{"formula": "Pt8Ge", "sg": "I4/mmm", "xc": "DFT (PBEsol)", "DOS within ~0.2 eV of E_F [states/eV per atom]": 1.016}